DFT results

the transition state of the gas-phase protolysis Si(CH3)4 + CH3CH2OH → Si(CH3)3(OCH2CH3) + CH4, singlet path by ωB97X-D3(BJ) → Si-C distance (breaking bond) 2.28 Å, Si-C Mayer bond order (breaking bond) 0.66, H-O distance (breaking bond) 1.08 Å, H-O Mayer bond order (breaking bond) 0.61, Si-O distance (forming bond) 1.92 Å, Si-O Mayer bond order (forming bond) 0.56